Simulation summary

1. Ru2Si [Pnma]: r²SCAN + defect scattering theory (remark: not checked against measurements) Δρ$_0$ per at.% excess Ru, Ru_Si antisite-compensated, dilute limit 43.1 micro-ohm cm, residual resistivity rise per at.% of Si above stoichiometry, dilute limit, excess Si replacing Ru on the 4c Wyckoff site with closest neighbor Si at 2.45 Å 52.2 micro-ohm cm